Simulation summary

| formula | space group | theory | remark | result |
|---|---|---|---|---|
| Cs<sub>2</sub>Sb<sub>2</sub>SSe<sub>3</sub> | P1, #1 | PET-OMAD-S (machine-learned potential) | - | volume 39 Å^3/atom |
| MgHfBi | P4/nmm, #129 | DFT-r2SCAN | without LO-TO splitting | highest Γ-point phonon frequency 228 cm^-1 |
| AgCuAl<sub>6</sub> | P4/mmm, #123 | MACE-MPA-0 (machine-learned potential) | - | volume 16 Å^3/atom |
| Mg2Zn3CdSe4Te2 | Cm | PET-OMAD-S (machine-learned potential) | - | ΔE<sub>f</sub> -0.7 eV per atom |